With r2SCAN on r2SCAN+rVV10 geometries, we obtain for a C atom (in a molecule with no bond to the surface; bonded to 2 H and 2 C) of intact adsorbed EtCOOH on (2×1)-reconstructed Si(100) surface with one Si–OH and one Si–H per dimer, all Si–OH on the same side of the row (coverage 0.85 per nm²) (remark: the surface is metastable, as it has a lower form; at best metastable, as a reacted form is lower) a Bader charge of C (ground state) of 0.01 e, a Bader charge of C (with the core hole, counting its charge) of -1.08 e and an adsorbate's gain of Bader electrons with the core hole (which overstates the charge transfer) of 0.08.
Calculations on an O vacancy holding one H (charge 0; as H on metal; the missing O was bonded to 2 In, 1 Ga and 1 Zn; nearest metals In at 1.9 Å, In at 2.5 Å, Zn at 2.6 Å, Ga at 2.9 Å and Zn at 3.4 Å) in low-density a-InGaZnO4 (ρ = 4.75 g/cm³) with HSE06 on r2SCAN geometries (remark: not checked against measurements; a learned potential made the glass; it may ionize in a larger cell; this form is never the stable one in HSE06) yield a standard deviation of the whole ESR pattern from In, Ga and H hyperfine splittings of 114.7 mT, a standard deviation of the whole ESR pattern from In, Ga and H hyperfine splittings (without the nucleus that adds most) of 33.9 mT and a participation ratio of the spin (as a share of a cell of about 170 atoms) of 0.028.
With r²SCAN, we obtain for Os dissolved in NbN (niobium nitride) in P-6m2 (rich limits set by the pure elements or spontaneous vacancies, ignoring other compounds) (remark: this method missed its lab check; may not be converged with the cell's size; this route is in doubt) an equilibrium activation energy of diffusion by N vacancies, from its most stable site (Nb-rich) of 7.18 eV and an equilibrium activation energy of diffusion by N vacancies, from its most stable site (N-rich) of 15.15 eV.
With HSE06 on r2SCAN+rVV10 geometries, we obtain for Zn-doped polar orthorhombic Hf0.5Zr0.5O2 (Pca2₁) with Zn on 3.12% of cation sites and charge-compensating vacancies on 1.56% of O sites (clamped to the polar phase's (001) plane at -2% biaxial strain, in its own lowest orientation, one quasi-random Zr16Hf15ZnO63 cell) (remark: not checked against measurements) a highest filled level relative to the polar Pca21 film's (aligned at the anions) of -0.03 eV and a lowest empty level relative to the polar Pca21 film's (aligned at the anions) of -0.06 eV.
With harmonic transition-state theory on rev-vdW-DF2, we obtain for the reaction Rh(EtCp)(CO)2* → Rh(EtCp)(CO)* + CO* on Rh(111) precovered with 1.3 (EtCp) per nm² (1.57 nm² cell) (remark: this method missed its lab check on clean surfaces' barriers; may be too fast, as any rise to the separated fragments isn't counted) a log10 of the forward rate constant in s⁻¹ (200 °C) of 11.7, a log10 of the forward rate constant in s⁻¹ (300 °C) of 11.8, a log10 of the forward rate constant in s⁻¹ (400 °C) of 11.9 and a log10 of the reaction probability per collision from the gas (300 °C, if the layer doesn't block it) of 0.0.
With r2SCAN+rVV10 + transition-state theory with a kT/h prefactor, we obtain for regular Si–O bond near the interface between amorphous SiO2 and amorphous La2O3 on top of it (2.7 Å into the amorphous SiO2 from interface 1, total charge 0, reaction: Si-O + HCl → Si-Cl + H-O) (remark: one path at one site in one model; not checked against measurements) a log10 of the zero-point-corrected forward rate per second (at 125 °C) of -23.5, a log10 of the zero-point-corrected forward rate per second (at 400 °C) of -8.4, a log10 of the zero-point-corrected reverse rate per second (at 125 °C) of -28.5 and a log10 of the zero-point-corrected reverse rate per second (at 400 °C) of -11.4.
With r²SCAN, we obtain for the Si-Mg pair (Si_C–Mg_C) in diamond (carbon) (in its lowest form at each charge) a lowest principal value of the elastic dipole (positive if it expands the crystal) (charge +1, Fermi level at the valence band top) of 14.2 eV, a middle principal value of the elastic dipole (positive if it expands the crystal) (charge +1, Fermi level at the valence band top) of 58.2 eV and a highest principal value of the elastic dipole (positive if it expands the crystal) (charge +1, Fermi level at the valence band top) of 62.5 eV.
With PBEsol on r2SCAN geometries, we obtain for Hf diffusing by the vacancy mechanism in AuAl2 (purple plague) in Fm-3m (on Al's site, paired with a vacancy of Al) (remark: not checked against measurements) a solute-vacancy binding energy (positive if they attract) of 0.10 eV.
With HSE, we obtain for Ga on Si's site near the interface of amorphous SiO2 on amorphous InGaZnO4 (1.3 Å into the amorphous SiO2 from interface 1, at a site bonded to 4 O) (remark: one site in one model; involves a charge at which the stack's own anions bond to each other; this method missed its lab check; includes rebonding) a mass-weighted displacement ΔQ between the charge states (+1/-1) of 17.3 amu^½ Å.
With TASK on r2SCAN geometries, we obtain for heavily tellurium-doped GaSb (F-43m, 1.1×10²¹ dopant atoms/cm³ on 6.25% of the antimony sites) (periodic array of neutral dopants, at the undoped r2SCAN+rVV10 lattice, no spin-orbit coupling) (remark: the same calculation in HSE06 missed its lab check) a computed change in the band gap on doping (between the host-like band edges) of -0.028 eV.
With HSE, we obtain for the vacancy-Ti pair (V_Mg–Ti_Mg) in MgO (magnesium oxide) (charge -1, spin 1/2, about Cs symmetry, nucleus: O with 5 Mg at 2.11 to 2.16 Å and 1 Ti at 2.14 Å, 2.14 Å from the atom with the most spin) an isotropic ¹⁷O hyperfine coupling a of 1.22 MHz, an axial ¹⁷O hyperfine coupling b (A∥ = a + 2b) of -0.70 MHz, a quadrupole coupling eQVzz/h of ¹⁷O of -0.66 MHz, a field-gradient asymmetry η of 0.49, a net spin on the atom (in its Voronoi cell) of 0.004 electrons and a net p spin on the atom (in its PAW sphere) of -0.002 electrons.
Calculations on an O atom (bonded to 3 In and 1 Ga; 2.65 Å from the defect) at an O vacancy with one H 2.6 Å away (charge -1; as H on metal; the missing O was bonded to 3 In and 1 Zn; the metals nearest to the vacant site are Ga at 1.7 Å, In at 1.7 Å, In at 2.5 Å, In at 2.9 Å and Zn at 3.2 Å) in amorphous 4:1:1 indium-gallium-zinc oxide with r²SCAN (remark: such values missed their lab check; a learned potential made the glass; metals trap two of the electrons, and in HSE06 such forms are almost never as stable as charge +1) yield a quadrupole coupling C_Q of ¹⁷O of 2.52 MHz and a field-gradient asymmetry η of 0.69.
With HSE, we obtain for the W interstitial (W_i) in α-alumina in R-3c (net spin 1 μB at charge +3 and 2 μB at charge +2, in a metastable form at charge +3) (remark: one charge is never the lowest (negative U); the same atoms are lower as another defect; such energies were too low in their lab check) a vertical emission energy if radiative (electron capture at charge +3) of 3.83 eV, a vertical photoionization energy (electron release from charge +2) of 6.09 eV, a vertical emission energy if radiative (hole capture at charge +2) of 2.03 eV and a vertical photoionization energy (hole release from charge +3) of 4.29 eV.
Calculations on the removal of one surface atom as NH3(g) on bare ZrN(100) following hydrogen adsorption, 7.2 × 10¹⁴ cm⁻² H added (0.84 nm² cell) with rev-vdW-DF2//r2SCAN+rVV10 (remark: not checked against measurements; a rebuilt layer, which a real surface needn't reach; an upper bound) yield a removal energy (at the easiest site found, with any ligands taken from the surface) of 2.78 eV.
With HSE, we obtain for the Y-Al pair (Y_Hf–Al_Hf) in ferroelectric orthorhombic hafnium oxide (in its lowest form at each charge) (remark: not checked against measurements) a lowest principal value of the elastic dipole (positive if it expands the crystal) (charge -2, Fermi level at the valence band top) of 0.4 eV, a middle principal value of the elastic dipole (positive if it expands the crystal) (charge -2, Fermi level at the valence band top) of 3.5 eV and a highest principal value of the elastic dipole (positive if it expands the crystal) (charge -2, Fermi level at the valence band top) of 16.2 eV.
Calculations on gaseous Ru(vtms)(CO)4 (name: tetracarbonyl(vinyltrimethylsilane)ruthenium) with ωB97M-V//ωB97X-D3(BJ) yield a C 2p share of the orbital emptied by vertical ionization of 41 %, a Ru 4d share of the orbital emptied by vertical ionization of 38 %, a C 2s share of the orbital emptied by vertical ionization of 8 %, a O 2p share of the orbital emptied by vertical ionization of 6 % and a root-mean-square radius of the orbital emptied by vertical ionization of 2.0 Å.
Calculations on the conversion of adsorbed Ru(CH3)Cl(CO)3 and adsorbed hydrogen into adsorbed RuCl(CO)3 and adsorbed CH4 on Al/Ru-terminated RuAl(110) with rev-vdW-DF2 (remark: this method missed its lab check; a much lower path may exist) yield an activation barrier from the separately adsorbed reactants of 1.76 eV.
With HSE06+D3(BJ), we obtain for a V_S–NH complex near the a-HfO2/monolayer MoS2 interface (1.5 Å into the monolayer MoS2 from interface 1) (remark: one site in one model; the passivant doesn't stay bonded at the defect) a net spin moment (charge state +2) of 0.00 μB.
Calculations on the Pt interstitial (Pt_i) in Pb2ZrTiO6 (PZT 50/50) in R3m with HSE06 + a hydrogenic model with r2SCAN's band mass (remark: a lower state may be missing; spin-orbit coupling matters here, and is left out; less sure for a partly filled d or f shell; the host's gap is unsure; this method missed its lab check) yield a transition level above valence band (+1/0) of 3.92 eV and a transition level below conduction band (+1/0) of 0.00 eV.
With HSE, we obtain for an O vacancy near the interface of SiO2 on Si(111) (4.5 Å into the amorphous SiO2 from interface 1, at a site bonded to 2 Si) (remark: one site in one model; one charge is only metastable; this method missed its lab check) a mass-weighted displacement ΔQ between the charge states (+2/+1) of 3.8 amu^½ Å.
With optB86b-vdW on r2SCAN geometries, we obtain for a vanadium atom occupying a Nb lattice site in NbC (niobium carbide) in Fm-3m a magnetic moment of V of 0 μB.
With r2SCAN+rVV10//rev-vdW-DF2, we obtain for the reaction Ir(C2H4)2(Cp)* + H* → Ir(C2H4)2* + CpH* on Ir(100) (remark: the same calculation in rev-vdW-DF2 missed its lab check; only an estimate, as no saddle converged) an activation barrier from the separately adsorbed reactants of 0.38 eV.
Calculations on a free-standing [111] nanowire (d = 0.58 nm) of ScAl in Pm-3m (8 atoms per repeat, as Al4Sc4, 300 K, current along the wire) with RPBE on rescaled r2SCAN geometries (remark: not checked against measurements; partly reconstructed from the ideal cut; very sensitive to the Fermi level) yield a ballistic conductance (Fermi level shifted by -0.2 eV) of 2.03 G₀, a ballistic conductance (Fermi level shifted by -0.1 eV) of 1.62 G₀, a ballistic conductance (Fermi level shifted by +0.1 eV) of 2.36 G₀ and a ballistic conductance (Fermi level shifted by +0.2 eV) of 2.90 G₀.
Calculations on the band of the rock of CH2 bonded to C and Ru (mixed with the rock of CH3 bonded to C; twist of CH2 bonded to C and Ru; one mode per cell) at the reacting site after the step Ru(dmbd)(CO)3 → Ru(dmbd)(CO)2* + CO (dmbd = 2,3-dimethylbutadiene) on β-Si3N4(0001) with NH2 and NH coverages of 6.0 and 6.0 nm⁻² (1.5 nm² cell) with rev-vdW-DF2 (remark: not checked against measurements; the product may have lower forms) yield an infrared intensity (per cell, field normal to the surface) of 1.2 km/mol.